barium platinate (BaPtO3) [Cmcm]
functional: r2SCAN+D3(BJ)
formation energy: -1.65 eV/atom

PS3Zn [C2/m]
functional: LDA
formation energy: -0.58 eV/atom

Ga4Ir2Sc [R-3m]
functional: r2SCAN
formation energy: -0.68 eV/atom

Zr2NbC2 [C2/c]
functional: r2SCAN
formation energy: -0.84 eV/atom

Co2Fe3Ni [C2/m]
functional: PBEsol
formation energy: 0.02 eV/atom

ZnZr3 [Pm-3n]
functional: PBEsol
formation energy: -0.15 eV/atom

AlCd3Zn2 [Cmmm]
functional: r2SCAN
formation energy: 0.15 eV/atom

GeLaRu2Si [I4mm]
functional: r2SCAN
formation energy: -0.85 eV/atom

CdHgMg2Te4 [Pm]
functional: LDA
remark: doubtful: it includes the strain energy of another functional's geometry
formation energy: -0.45 eV/atom

LiCo2GaSe4 [I-42m]
functional: HSE06
formation energy: -0.92 eV/atom

CdO3Pb [R-3]
functional: r2SCAN+rVV10
formation energy: -1.18 eV/atom

AgCuGa3La [P-6m2]
functional: LAK
remark: doubtful: it includes the strain energy of another functional's geometry
formation energy: -0.36 eV/atom

STeZn2 [R3m]
functional: PBEsol
formation energy: -0.54 eV/atom

Ca2S3SeZn2 [Pm]
functional: PBEsol
formation energy: -1.31 eV/atom

BLuPtRh2 [P4/mmm]
functional: r2SCAN
formation energy: -0.92 eV/atom

TiVC [I-42d]
functional: optB88-vdW
remark: doubtful: it includes the strain energy of another functional's geometry
formation energy: -0.65 eV/atom